{"compound": "ordered NiGe₀.₅Si₀.₅ (110) surface", "space_group": "Pmm2, orthorhombic", "system": "9.0 Å thick layer", "method": "GGA-PBE", "WF [eV]": 4.49}
{"compound": "Nb3Mo4", "space_group": "C2/m", "system": "(001) surface, 14.2 Å film", "method": "GGA-PBE", "mean nearest-neighbor separation [Å]": 2.713, "film thickness (nucleus to nucleus) [Å]": 12.85, "minimum interatomic distance [Å]": 2.670}
{"compound": "Rb₂N₂O₃SeS₂", "space_group": "Pm, monoclinic", "method": "GGA-PBEsol", "heat of formation [eV/atom]": -0.51}
{"compound": "MnK₂Te₂", "space_group": "Ibam, orthorhombic", "method": "HSE", "maximum spin magnetic moment on a single atom [μB]": 4.454}